DFT results

VGa2O4 in Imma, orthorhombic
functional: r2SCAN+U+rVV10
remark: without scattering by electrons or spins
lattice thermal conductivity along a at 300 K by the Boltzmann equation in r2SCAN+U: 24.43 W/(m K)
lattice thermal conductivity along b at 300 K by the Boltzmann equation in r2SCAN+U: 24.65 W/(m K)
lattice thermal conductivity along c at 300 K by the Boltzmann equation in r2SCAN+U: 27.42 W/(m K)
mean lattice thermal conductivity with one isotope of each element at 300 K by the Boltzmann equation in r2SCAN+U: 25.74 W/(m K)
lattice thermal conductivity in its best direction at 300 K by the Boltzmann equation in r2SCAN+U: 27.42 W/(m K)

Na2CdS2 in P3m1
functional: HSE06 hybrid DFT
calculated band gap: 2.01 eV

Ta6Fe7 in R-3m
functional: r2SCAN, with independent particles
film's extinction coefficient k at 193 nm: 2.43
film's refractive index n at 193 nm: 1.47

VCu2KSe4 in Ama2, orthorhombic
functional: r2SCAN+rVV10
shear modulus: 12 GPa
Young's modulus: 32 GPa